{"compound": "In2CrMnO6", "space_group": "P1", "method": "r2SCAN+rVV10", "maximum local spin moment [μ_B]": 3.500}
{"compound": "Rh6WV", "space_group": "#187", "system": "neutral Rh-site vacancy (site 1 of 2), 24-atom cell, from the pure elements", "method": "PBEsol", "formation energy [eV]": 2.80}